## Ir2Pd3 (space group #166)
SG4 results
density of states within about 0.4 eV of the Fermi level: 1.284 states/eV per atom

## RuRh2NiAl4 (space group #38), neutral V_Al defect (site 1 of 2), 32-site supercell
HSE06 hybrid DFT results
density of states within about 0.4 eV of the Fermi level: 0.144 states/eV per atom

## BaPd2PSb (space group #139)
OFR2 results
density of states within about 0.4 eV of the Fermi level: 0.440 states/eV per atom

## Ru5NiAl6 (space group #123)
rVV10 results
density of states within about 0.4 eV of the Fermi level: 0.645 states/eV per atom

## Sr4Ga12Al15Si (space group Imm2)
HSE06 hybrid DFT results
density of states within about 0.4 eV of the Fermi level: 0.226 states/eV per atom

## HfTa2SnSe8 (space group #10), neutral V_Ta defect, 36-site supercell
rVV10 results
density of states within about 0.4 eV of the Fermi level: 0.313 states/eV per atom

## CaPdRhGe2 (space group I-4m2), neutral Ca interstitial, 25-atom cell
HSE06 hybrid DFT results
density of states within about 0.4 eV of the Fermi level: 0.328 states/eV per atom

## Ta3WS6Te2 (space group #1), neutral V_S defect (site 4 of 6), 24-site supercell
rev-vdW-DF2 results
density of states within about 0.4 eV of the Fermi level: 0.512 states/eV per atom

## post-perovskite calcium ruthenium trioxide, Pt_Ru defect, 1-in-6 replacement
vdW-DF2 results
density of states within about 0.4 eV of the Fermi level: 0.724 states/eV per atom

## Nb8ReN9 (space group Cm), close pair
DFT (PBEsol) results
density of states within about 0.4 eV of the Fermi level: 0.281 states/eV per atom

## Sc2Co3Ga (space group R-3m)
HSE06 hybrid DFT results
remark: doubtful: it relaxed to a cell whose proportions differ from the given one's by over 8%
density of states within about 0.4 eV of the Fermi level: 0.501 states/eV per atom

## Re3As7 (space group #229), Sn_As defect (next to 1 As and 3 Re), 1-in-28 replacement
HSE06 hybrid DFT results
density of states within about 0.4 eV of the Fermi level: 0.337 states/eV per atom